Pt₂Pd₉Cu (P4/mmm)
functional: r2SCAN+D3(BJ)-ATM+SOC
electronic density of states near the Fermi level (within about 0.4 eV): 1.364 states/eV per atom

Ti₆PdIn (Pm3̄), Au_Pd defect, 1/4 substitution
functional: DFT-LDA
remark: doubtful: it includes the strain energy of another functional's geometry
substitution energy E_sub: -0.3 eV

CoPdGe₂Si₂(112̄0) (R3m), 5.9-Å-thick slab
functional: DFT (PBEsol)
electron work function: 4.8 eV

Te2As2S (R-3m), sheet, 3 layers
functional: r2SCAN+D3(BJ)
directionally averaged hole effective mass (harmonic mean): 1.036 m0

UCu4Al8 (I4/mmm), neutral U-on-Cu antisite, 26-atom cell
functional: DFT (PBEsol)
electronic density of states near the Fermi level (within about 0.4 eV): 0.829 states/eV per atom
spin polarisation in the vicinity of the Fermi level: 17.88 %
total magnetization of the cell: 2.107 μ_B
maximum site-projected spin moment: 2.123 μ_B

Ba₃MgY₃Se₈ (R3̄m)
functional: HISS
electronic density of states near the Fermi level (within about 0.4 eV): 0.200 states/eV per atom

PtPd₂Ag₃ (P3̄m1), Cu_Pd defect (next to 6 Ag and 6 Pd), 25% Cu-doped
functional: DFT (PBEsol)
remark: doubtful
electronic density of states near the Fermi level (within about 0.4 eV): 0.498 states/eV per atom

ZrCo₄Ge₆(1 0 0) (I4̄2m), 9.2-Å-thick slab
functional: HSE06 hybrid DFT
electron work function: 4.5 eV